Simulation summary

DFT (PBEsol) gives Pb2Zn2SSe3 in R3m a volume of 28 Å^3/atom.
OFR2 gives Sc3In2GaN6 in P3m1 a calculated direct gap Eg,dir of 1.244 eV.
DFT (PBEsol) gives In2S2Te in Immm an incompressibility of 41 GPa.
PET-OMat-S (machine-learned potential) predicts that Ti3MoCu2 in P-3m1 (remark: without LO-TO splitting) has a top zone-centre optical mode of 237 cm⁻¹.
hybrid DFT (HSE06) gives Ba4Ge3O10 in I4/mmm (-1.5% uniaxial strain along [110]) a mean transverse normal strain of 0.323 %.
MACE-MPA-0 (machine-learned potential) gives HfZr3C2As2 in P3m1 an arithmetic mean of the Voigt and Reuss shear moduli of 80.58 GPa, a Hill Young's modulus EH of 202.9 GPa, an elastic constant C11 of 220.6 GPa, an elastic constant C12 of 70.76 GPa, an elastic constant C13 of 110.8 GPa and an elastic constant C33 of 250.8 GPa.
BLYP gives silver orthothiophosphate in P-43m an arithmetic mean of the Voigt and Reuss shear moduli of 11.26 GPa, a Hill Young's modulus EH of 30.90 GPa, an elastic constant C11 of 53.28 GPa, an elastic constant C12 of 33.45 GPa and an elastic constant C44 of 12.27 GPa.
DFT (r2SCAN) predicts that PbN3Cl in P21/m (+0.8% uniaxial strain along [001]) has a longest center-to-vertex distance in the Cl coordination polyhedron of 3.534 Å and a mean transverse normal strain of -0.242 %.
DFT (PBEsol) predicts that RbCa2BO3Br2 in R32 has an incompressibility of 22 GPa.
DFT (PBEsol) predicts that Mg5S2SeTe2 in Cm has a static k value of 8.
DFT (PBEsol) gives Ruddlesden-Popper Ba2ZrO4 a calculated direct gap Eg,dir of 3.136 eV.
WC predicts that CsRbNaIrCl6 in F-43m (remark: doubtful: it includes the strain energy of another functional's geometry) has a mixing enthalpy with respect to Fm-3m Rb2NaIrCl6 and Fm-3m Cs2NaIrCl6 of 0.521 meV/atom.